First-principles data

rhombohedral Cs₆CdTl₆Ge₆ [R3̄] | DFT-PBEsol | modulus of rigidity (G): 3 GPa | E-modulus: 9 GPa
trigonal AlMoO₃ [P3̄1m] | DFT-r2SCAN | modulus of rigidity (G): 72 GPa | E-modulus: 185 GPa
triclinic Li₅Ti₈O₁₆ [P1] | DFT-r2SCAN | modulus of rigidity (G): 99 GPa | E-modulus: 248 GPa
monoclinic IrVO₄ [C2/m] | r2SCAN+U | modulus of rigidity (G): 54 GPa | E-modulus: 149 GPa
orthorhombic TlLaSiO₄ [P2₁2₁2₁] | DFT-r2SCAN | modulus of rigidity (G): 46 GPa | E-modulus: 119 GPa
monoclinic HgZn₂Sb₃ [P2₁/c] | DFT-r2SCAN | modulus of rigidity (G): 24 GPa | E-modulus: 62 GPa
Na2PtIn [P63/mmc] | DFT-r2SCAN | modulus of rigidity (G): 15 GPa | E-modulus: 42 GPa
tetragonal Li₃MgHf₈Zr₄N₁₆ [I4/mmm] | DFT-PBEsol | modulus of rigidity (G): 185 GPa | E-modulus: 446 GPa
AuS [I41/a] | r2SCAN+rVV10 | modulus of rigidity (G): 24 GPa | E-modulus: 65 GPa
cubic Li₂PdGa [F4̄3m] | DFT-r2SCAN | modulus of rigidity (G): 30 GPa | E-modulus: 80 GPa
tetragonal ScRu₂Ge₂ [I4/mmm] | DFT-PBEsol | modulus of rigidity (G): 45 GPa | E-modulus: 123 GPa
TiCu5AgBe3 [P4mm] | DFT-r2SCAN | modulus of rigidity (G): 58 GPa | E-modulus: 152 GPa
BiTe2 [C2/m] | r2SCAN+rVV10 | modulus of rigidity (G): 11 GPa | E-modulus: 28 GPa
triclinic RbAsP₂O₇ [P1̄] | DFT-r2SCAN | modulus of rigidity (G): 15 GPa | E-modulus: 36 GPa
orthorhombic Cd₂ZnGa₃As₃S₃ [Pmm2] | DFT-r2SCAN | modulus of rigidity (G): 32 GPa | E-modulus: 84 GPa
monoclinic Ti₂N₂F [C2/m] | DFT-r2SCAN | modulus of rigidity (G): 108 GPa | E-modulus: 264 GPa